{"compound": "NbMoGe", "space_group": "Pnma", "method": "r2SCAN", "quadrupole coupling size (Mo) [MHz]": 2.86, "highest NQR line (Mo) [MHz]": 0.850, "field gradient Vzz (Ge) [×10²¹ V/m²]": -4.45, "field gradient's asymmetry (Ge)": 0.32, "quadrupole coupling size (Ge) [MHz]": 21.1, "highest NQR line (Ge) [MHz]": 3.49}
{"compound": "calcium titanium tungsten oxide (Ca2TiWO6)", "space_group": "P21/c", "method": "r²SCAN+U", "quadrupole coupling size (Ti) [MHz]": 18.4, "highest NQR line (Ti) [MHz]": 3.85, "field gradient Vzz (W) [×10²¹ V/m²]": -18.9, "field gradient's asymmetry (W)": 0.23}
{"compound": "Sc2Ti2GeSi", "space_group": "P4mm", "method": "r2SCAN", "quadrupole coupling size (Ge) [MHz]": 0.658, "highest NQR line (Ge) [MHz]": 0.110, "field gradient Vzz (Si) [×10²¹ V/m²]": -0.33, "field gradient's asymmetry (Si)": 0.00}
{"compound": "LiGaGeO4", "space_group": "R-3", "method": "r2SCAN", "quadrupole coupling size (Ga) [MHz]": 22.0, "highest NQR line (Ga) [MHz]": 12.2, "field gradient Vzz (Ge) [×10²¹ V/m²]": 7.11, "field gradient's asymmetry (Ge)": 0.76, "quadrupole coupling size (Ge) [MHz]": 33.7, "highest NQR line (Ge) [MHz]": 5.34}
{"compound": "Ni-Au-In compound Ni2Au2In", "space_group": "Imma", "method": "r2SCAN", "quadrupole coupling size (In) [MHz]": 206, "highest NQR line (In) [MHz]": 32.4}
{"compound": "MgIr2In2", "space_group": "Immm", "method": "r2SCAN", "quadrupole coupling size (In) [MHz]": 191, "highest NQR line (In) [MHz]": 31.8}
{"compound": "RaAg2GeSe4", "space_group": "I222", "method": "r²SCAN+rVV10", "quadrupole coupling size (Ge) [MHz]": 4.45, "highest NQR line (Ge) [MHz]": 0.742, "field gradient Vzz (Se) [×10²¹ V/m²]": 29.4, "field gradient's asymmetry (Se)": 0.71}
{"compound": "tantalum niobium oxide (TaNbO4)", "space_group": "I41md", "method": "r2SCAN", "quadrupole coupling size (Nb) [MHz]": 15.8, "highest NQR line (Nb) [MHz]": 2.60}
{"compound": "lanthanum nickel iridium arsenide (LaNiIrAs2)", "space_group": "P4/nmm", "method": "r2SCAN", "quadrupole coupling size (Ni) [MHz]": 3.91, "highest NQR line (Ni) [MHz]": 1.95}
{"compound": "Sc4SbSe2S", "space_group": "P2/m", "method": "r2SCAN", "quadrupole coupling size (S) [MHz]": 2.06, "highest NQR line (S) [MHz]": 1.03}
{"compound": "tantalum niobium boride (TaNb2B4)", "space_group": "Immm", "method": "r2SCAN", "quadrupole coupling size (Nb) [MHz]": 17.4, "highest NQR line (Nb) [MHz]": 2.87}
{"compound": "ZrTiAu6", "space_group": "C2/m", "method": "r2SCAN", "quadrupole coupling size (Ti) [MHz]": 23.0, "highest NQR line (Ti) [MHz]": 4.92}